When Sc2LuAlO6 [P-6m2] (at 3 GPa) is calculated with r2SCAN, the mean electron mass is 0.59 electron masses.
We ran rev-vdW-DF2 on PbSnI4 [R-3m] (+0.5% biaxial strain in the (0001) plane) and found that its mean electron mass is 0.33 electron masses.
We ran LDA on Al3P2As [No. 44] (remark: doubtful) and found that its mean electron mass is 0.32 electron masses.
We ran PBEsol+D3 on Ba2BiSbO6 [Fm-3m] and found that its mean electron mass is 0.29 electron masses.
When AgCuGa2O4 [No. 187] is calculated with PW91, the mean electron mass is 0.43 electron masses.
When NaInW2O8 [P2] is calculated with r2SCAN (remark: doubtful), the mean electron mass is 3.17 electron masses.
When GeSi3O8 [No. 10] (+2% isotropic strain within the (001) plane) is calculated with PBE, the mean electron mass is 0.40 electron masses.
We ran PBE+D3(BJ) on Hf3ZrS3Se5 [P3m1] (+2.4% biaxial strain in the (0001) plane) and found that its mean electron mass is 0.54 electron masses.
We ran PBEsol on LaNbO4 [P-4m2] (remark: doubtful) and found that its mean electron mass is 0.65 electron masses.
When SrCaC2O6 [No. 26] (+2.25% biaxial strain in (001), no Poisson relaxation) is calculated with r2SCAN, the mean electron mass is 0.87 electron masses.
When lithium aluminum disulfide [No. 160] (lattice parameters set to LiAlSe2 values) is calculated with LAK, the mean electron mass is 0.30 electron masses.
We ran r2SCAN on Ta3VO10 [No. 6] (at 5 gigapascals) and found that its mean electron mass is 2.23 electron masses.
When NaAgCl2 [No. 164] is calculated with PBEsol, the mean electron mass is 0.40 electron masses.
When HfGe2SiO8 [No. 35] is calculated with r2SCAN, the mean electron mass is 0.37 electron masses.
When CaMgS2 [No. 123] is calculated with r2SCAN, the mean electron mass is 0.35 electron masses.
When LaAgW2O8 [C2/m] is calculated with PW91, the mean electron mass is 1.57 electron masses.
We ran LDA (VWN) on HgBe3S2Se2 [No. 25] and found that its mean electron mass is 0.23 electron masses.
When Sr2HfZrO6 [No. 25] (at 3 gigapascals) is calculated with optB88-vdW (remark: doubtful: this method may have relaxed the cell to another structure than the given one), the mean electron mass is 0.51 electron masses.
We ran PBEsol on a two-dimensional (2D) nanosheet of BiSb5Se3Te6 and found that its mean electron mass is 0.09 electron masses.
When CaSc2TiO6 [Imm2] is calculated with PBEsol (remark: doubtful), the mean electron mass is 3.64 electron masses.
When potassium hexachloroplatinate [No. 225] (lattice parameters set to K2PtBr6 values) is calculated with TPSS, the mean electron mass is 1.14 electron masses.
We ran PBEsol on GeSSe [No. 7] and found that its mean electron mass is 0.63 electron masses.
When Ga3AlP4 [No. 38] (+2% biaxial strain in (001), no Poisson relaxation) is calculated with PBE, the mean electron mass is 0.11 electron masses.
We ran PBEsol on SnGeN2 [No. 46] (-2.25% isotropic strain within the (001) plane) and found that its mean electron mass is 0.26 electron masses.
We ran LDA on zinc silicon nitride [No. 160] and found that its mean electron mass is 0.24 electron masses.
We ran PBEsol on Mo4S3Se3Te2 [No. 156] (remark: doubtful: the gap is so narrow that the bands may be inverted) and found that its mean electron mass is 0.74 electron masses.
We ran PBE+D3 on rock-salt strontium sulfide and found that its mean electron mass is 0.46 electron masses.
We ran mBJ on Mg2TiSiO6 [Cm] (on the lattice of Mg2SiGeO6) (remark: doubtful) and found that its mean electron mass is 2.03 electron masses.
When ZrTi3O8 [No. 115] (at 12 gigapascals) is calculated with PBE, the mean electron mass is 0.63 electron masses.
We ran PBEsol on In2GaAlN4 [P3m1] (+2.4% uniaxial strain along [0001]) (remark: doubtful: the gap is so narrow that the bands may be inverted) and found that its mean electron mass is 0.06 electron masses.
When ScGa2AlO6 [R3] is calculated with revTPSS, the mean electron mass is 0.35 electron masses.
We ran PBEsol on cubic barium titanate (+2.4% biaxial strain in (001), no Poisson relaxation) and found that its mean electron mass is 0.60 electron masses. When BaTiO3 (P4mm) is measured, the electron mass is 6.5 m_e (n-type).